DFT results

[scalar-relativistic r²SCAN] I–W pair (neutral atoms, isolated), lowest of the calculated electronic states: highest occupied orbital energy (0.9 Å apart) = -3.54 eV, highest occupied orbital energy (1 Å apart) = -3.77 eV, highest occupied orbital energy (1.1 Å apart) = -3.74 eV, highest occupied orbital energy (1.2 Å apart) = -3.70 eV, highest occupied orbital energy (1.3 Å apart) = -3.96 eV, highest occupied orbital energy (1.4 Å apart) = -3.88 eV
[scalar-relativistic r²SCAN] N–Ne pair (neutral atoms, isolated), lowest of the calculated electronic states: highest occupied orbital energy (0.7 Å apart) = -1.66 eV, highest occupied orbital energy (0.8 Å apart) = -2.08 eV, highest occupied orbital energy (0.9 Å apart) = -2.77 eV, highest occupied orbital energy (1 Å apart) = -3.41 eV, highest occupied orbital energy (1.1 Å apart) = -3.92 eV, highest occupied orbital energy (1.2 Å apart) = -4.33 eV
[scalar-relativistic r²SCAN] He–Ir pair (neutral atoms, isolated), lowest of the calculated electronic states: highest occupied orbital energy (0.1 Å apart) = -6.13 eV, highest occupied orbital energy (0.125 Å apart) = -6.15 eV, highest occupied orbital energy (0.15 Å apart) = -6.14 eV, highest occupied orbital energy (0.2 Å apart) = -5.94 eV, highest occupied orbital energy (0.25 Å apart) = -5.78 eV, highest occupied orbital energy (0.3 Å apart) = -5.56 eV
[scalar-relativistic r²SCAN] S–Re pair (neutral atoms, isolated), lowest of the calculated electronic states: highest occupied orbital energy (0.6 Å apart) = -5.06 eV, highest occupied orbital energy (0.7 Å apart) = -5.31 eV, highest occupied orbital energy (0.8 Å apart) = -5.08 eV, highest occupied orbital energy (0.9 Å apart) = -4.21 eV, highest occupied orbital energy (1 Å apart) = -3.74 eV, highest occupied orbital energy (1.1 Å apart) = -4.47 eV
[scalar-relativistic r²SCAN] an isolated pair of neutral Rh and La atoms, lowest electronic state found: highest occupied orbital energy (0.8 Å apart) = -2.94 eV, highest occupied orbital energy (0.9 Å apart) = -2.80 eV, highest occupied orbital energy (1 Å apart) = -3.30 eV, highest occupied orbital energy (1.1 Å apart) = -3.33 eV, highest occupied orbital energy (1.2 Å apart) = -3.25 eV, highest occupied orbital energy (1.3 Å apart) = -3.19 eV
[scalar-relativistic r²SCAN] an isolated pair of neutral H and Ge atoms, lowest electronic state found: highest occupied orbital energy (0.25 Å apart) = -6.02 eV, highest occupied orbital energy (0.3 Å apart) = -6.01 eV, highest occupied orbital energy (0.35 Å apart) = -5.98 eV, highest occupied orbital energy (0.4 Å apart) = -5.94 eV, highest occupied orbital energy (0.45 Å apart) = -5.88 eV, highest occupied orbital energy (0.5 Å apart) = -5.80 eV
[scalar-relativistic r²SCAN] Rb–Ba pair (neutral atoms, isolated), lowest of the calculated electronic states: highest occupied orbital energy (1.4 Å apart) = -3.04 eV, highest occupied orbital energy (1.5 Å apart) = -2.63 eV, highest occupied orbital energy (1.6 Å apart) = -2.69 eV, highest occupied orbital energy (1.8 Å apart) = -2.16 eV, highest occupied orbital energy (2 Å apart) = -1.99 eV, highest occupied orbital energy (2.2 Å apart) = -2.05 eV
[scalar-relativistic r²SCAN] I–Bi pair (neutral atoms, isolated), lowest of the calculated electronic states: highest occupied orbital energy (0.4 Å apart) = -5.23 eV, highest occupied orbital energy (0.45 Å apart) = -5.05 eV, highest occupied orbital energy (0.5 Å apart) = -4.93 eV, highest occupied orbital energy (0.6 Å apart) = -4.92 eV, highest occupied orbital energy (0.7 Å apart) = -2.49 eV, highest occupied orbital energy (0.8 Å apart) = -3.35 eV
[scalar-relativistic r²SCAN] V–Tl pair (neutral atoms, isolated), lowest of the calculated electronic states: highest occupied orbital energy (0.7 Å apart) = -3.81 eV, highest occupied orbital energy (0.8 Å apart) = -2.63 eV, highest occupied orbital energy (0.9 Å apart) = -3.75 eV, highest occupied orbital energy (1 Å apart) = -3.79 eV, highest occupied orbital energy (1.1 Å apart) = -3.93 eV, highest occupied orbital energy (1.2 Å apart) = -4.18 eV
[scalar-relativistic r²SCAN] pair of neutral K atoms in vacuum, lowest of the calculated electronic states: highest occupied orbital energy (0.2 Å apart) = -4.77 eV, highest occupied orbital energy (0.25 Å apart) = -3.81 eV, highest occupied orbital energy (0.3 Å apart) = -3.08 eV, highest occupied orbital energy (0.35 Å apart) = -1.75 eV, highest occupied orbital energy (0.4 Å apart) = -2.17 eV, highest occupied orbital energy (0.45 Å apart) = -2.66 eV
[scalar-relativistic r²SCAN] Cu–La pair (neutral atoms, isolated), lowest of the calculated electronic states: highest occupied orbital energy (2.2 Å apart) = -3.09 eV
[scalar-relativistic r²SCAN] O–Ge pair (neutral atoms, isolated), lowest of the calculated electronic states: highest occupied orbital energy (0.45 Å apart) = -3.08 eV, highest occupied orbital energy (0.5 Å apart) = -2.69 eV, highest occupied orbital energy (0.6 Å apart) = -2.61 eV, highest occupied orbital energy (0.7 Å apart) = -2.86 eV, highest occupied orbital energy (0.8 Å apart) = -2.62 eV, highest occupied orbital energy (0.9 Å apart) = -3.83 eV
[scalar-relativistic r²SCAN] Zr–La pair (neutral atoms, isolated), lowest of the calculated electronic states: highest occupied orbital energy (1.4 Å apart) = -3.18 eV, highest occupied orbital energy (1.5 Å apart) = -2.98 eV, highest occupied orbital energy (1.6 Å apart) = -2.81 eV, highest occupied orbital energy (1.8 Å apart) = -2.89 eV, highest occupied orbital energy (2 Å apart) = -2.55 eV, highest occupied orbital energy (2.2 Å apart) = -2.91 eV
[scalar-relativistic r²SCAN] Fe–Hg pair (neutral atoms, isolated), lowest of the calculated electronic states: highest occupied orbital energy (2.4 Å apart) = -3.60 eV, highest occupied orbital energy (2.6 Å apart) = -3.92 eV
[scalar-relativistic r²SCAN] an isolated pair of neutral Ni and Rh atoms, lowest electronic state found: highest occupied orbital energy (0.7 Å apart) = -4.50 eV, highest occupied orbital energy (0.8 Å apart) = -4.59 eV, highest occupied orbital energy (0.9 Å apart) = -4.64 eV, highest occupied orbital energy (1 Å apart) = -4.56 eV, highest occupied orbital energy (1.1 Å apart) = -4.39 eV, highest occupied orbital energy (1.2 Å apart) = -3.58 eV
[scalar-relativistic r²SCAN] pair of neutral Ca atoms in vacuum, lowest of the calculated electronic states: highest occupied orbital energy (0.5 Å apart) = -5.22 eV, highest occupied orbital energy (0.6 Å apart) = -6.15 eV, highest occupied orbital energy (0.7 Å apart) = -5.39 eV, highest occupied orbital energy (0.8 Å apart) = -4.03 eV, highest occupied orbital energy (0.9 Å apart) = -4.35 eV, highest occupied orbital energy (1 Å apart) = -3.74 eV
[scalar-relativistic r²SCAN] S–Hf pair (neutral atoms, isolated), lowest of the calculated electronic states: highest occupied orbital energy (2 Å apart) = -4.96 eV
[scalar-relativistic r²SCAN] V–Zn pair (neutral atoms, isolated), lowest of the calculated electronic states: highest occupied orbital energy (0.25 Å apart) = -5.00 eV, highest occupied orbital energy (0.3 Å apart) = -5.67 eV, highest occupied orbital energy (0.35 Å apart) = -5.49 eV, highest occupied orbital energy (0.4 Å apart) = -5.95 eV, highest occupied orbital energy (0.45 Å apart) = -5.16 eV, highest occupied orbital energy (0.5 Å apart) = -3.95 eV
[scalar-relativistic r²SCAN] B–Cr pair (neutral atoms, isolated), lowest of the calculated electronic states: highest occupied orbital energy (0.35 Å apart) = -3.49 eV, highest occupied orbital energy (0.4 Å apart) = -2.48 eV, highest occupied orbital energy (0.45 Å apart) = -1.75 eV, highest occupied orbital energy (0.5 Å apart) = -1.30 eV, highest occupied orbital energy (0.6 Å apart) = -2.92 eV, highest occupied orbital energy (0.7 Å apart) = -3.09 eV
[scalar-relativistic r²SCAN] Li–Co pair (neutral atoms, isolated), lowest of the calculated electronic states: highest occupied orbital energy (0.7 Å apart) = -3.24 eV, highest occupied orbital energy (0.8 Å apart) = -3.06 eV, highest occupied orbital energy (0.9 Å apart) = -2.91 eV, highest occupied orbital energy (1 Å apart) = -4.07 eV, highest occupied orbital energy (1.1 Å apart) = -4.36 eV, highest occupied orbital energy (1.2 Å apart) = -4.60 eV
[scalar-relativistic r²SCAN] Cu–Tc pair (neutral atoms, isolated), lowest of the calculated electronic states: highest occupied orbital energy (0.7 Å apart) = -4.26 eV, highest occupied orbital energy (0.8 Å apart) = -4.49 eV, highest occupied orbital energy (0.9 Å apart) = -4.61 eV, highest occupied orbital energy (1 Å apart) = -4.62 eV, highest occupied orbital energy (1.1 Å apart) = -4.56 eV, highest occupied orbital energy (1.2 Å apart) = -4.16 eV
[scalar-relativistic r²SCAN] Be–Hg pair (neutral atoms, isolated), lowest of the calculated electronic states: highest occupied orbital energy (1 Å apart) = -4.08 eV, highest occupied orbital energy (1.1 Å apart) = -4.04 eV, highest occupied orbital energy (1.2 Å apart) = -4.01 eV, highest occupied orbital energy (1.3 Å apart) = -3.98 eV, highest occupied orbital energy (1.4 Å apart) = -3.93 eV, highest occupied orbital energy (1.5 Å apart) = -3.88 eV
[scalar-relativistic r²SCAN] S–Nb pair (neutral atoms, isolated), lowest of the calculated electronic states: highest occupied orbital energy (0.2 Å apart) = -4.02 eV, highest occupied orbital energy (0.25 Å apart) = -4.24 eV, highest occupied orbital energy (0.3 Å apart) = -4.26 eV, highest occupied orbital energy (0.35 Å apart) = -4.18 eV, highest occupied orbital energy (0.4 Å apart) = -3.34 eV, highest occupied orbital energy (0.45 Å apart) = -3.14 eV
[scalar-relativistic r²SCAN] Mg–Ar pair (neutral atoms, isolated), lowest of the calculated electronic states: highest occupied orbital energy (2.6 Å apart) = -4.26 eV, highest occupied orbital energy (2.8 Å apart) = -4.40 eV, highest occupied orbital energy (3 Å apart) = -4.52 eV, highest occupied orbital energy (3.25 Å apart) = -4.63 eV, highest occupied orbital energy (3.5 Å apart) = -4.70 eV, highest occupied orbital energy (3.75 Å apart) = -4.75 eV
[scalar-relativistic r²SCAN] an isolated pair of neutral C and Tc atoms, lowest electronic state found: highest occupied orbital energy (0.15 Å apart) = -3.06 eV, highest occupied orbital energy (0.2 Å apart) = -3.12 eV, highest occupied orbital energy (0.25 Å apart) = -4.34 eV, highest occupied orbital energy (0.3 Å apart) = -4.27 eV, highest occupied orbital energy (0.35 Å apart) = -3.91 eV, highest occupied orbital energy (0.4 Å apart) = -3.65 eV
[scalar-relativistic r²SCAN] C–P pair (neutral atoms, isolated), lowest of the calculated electronic states: highest occupied orbital energy (0.7 Å apart) = -2.55 eV, highest occupied orbital energy (0.8 Å apart) = -2.98 eV, highest occupied orbital energy (0.9 Å apart) = -5.00 eV, highest occupied orbital energy (1 Å apart) = -6.49 eV, highest occupied orbital energy (1.1 Å apart) = -7.31 eV, highest occupied orbital energy (1.2 Å apart) = -7.79 eV
[scalar-relativistic r²SCAN] Cl–La pair (neutral atoms, isolated), lowest of the calculated electronic states: highest occupied orbital energy (0.6 Å apart) = -4.17 eV, highest occupied orbital energy (0.7 Å apart) = -4.22 eV, highest occupied orbital energy (0.8 Å apart) = -4.36 eV, highest occupied orbital energy (0.9 Å apart) = -3.27 eV, highest occupied orbital energy (1 Å apart) = -2.97 eV, highest occupied orbital energy (1.1 Å apart) = -2.73 eV
[scalar-relativistic r²SCAN] an isolated pair of neutral Ti and Zr atoms, lowest electronic state found: highest occupied orbital energy (2 Å apart) = -3.33 eV
[scalar-relativistic r²SCAN] an isolated pair of neutral Na and Sr atoms, lowest electronic state found: highest occupied orbital energy (3 Å apart) = -2.74 eV, highest occupied orbital energy (3.25 Å apart) = -2.77 eV, highest occupied orbital energy (3.5 Å apart) = -2.81 eV
[scalar-relativistic r²SCAN] Zn–Sr pair (neutral atoms, isolated), lowest of the calculated electronic states: highest occupied orbital energy (0.25 Å apart) = -3.63 eV, highest occupied orbital energy (0.3 Å apart) = -3.91 eV, highest occupied orbital energy (0.35 Å apart) = -4.69 eV, highest occupied orbital energy (0.4 Å apart) = -6.15 eV, highest occupied orbital energy (0.45 Å apart) = -4.17 eV, highest occupied orbital energy (0.5 Å apart) = -3.15 eV
[scalar-relativistic r²SCAN] Ga–Tl pair (neutral atoms, isolated), lowest of the calculated electronic states: highest occupied orbital energy (0.35 Å apart) = -3.87 eV, highest occupied orbital energy (0.4 Å apart) = -4.07 eV, highest occupied orbital energy (0.45 Å apart) = -5.28 eV, highest occupied orbital energy (0.5 Å apart) = -5.19 eV, highest occupied orbital energy (0.6 Å apart) = -5.40 eV, highest occupied orbital energy (0.7 Å apart) = -5.88 eV
[scalar-relativistic r²SCAN] pair of neutral Sr atoms in vacuum, lowest of the calculated electronic states: highest occupied orbital energy (2.2 Å apart) = -2.37 eV, highest occupied orbital energy (2.4 Å apart) = -2.58 eV, highest occupied orbital energy (2.6 Å apart) = -2.61 eV, highest occupied orbital energy (2.8 Å apart) = -2.52 eV, highest occupied orbital energy (3 Å apart) = -2.93 eV, highest occupied orbital energy (3.25 Å apart) = -2.82 eV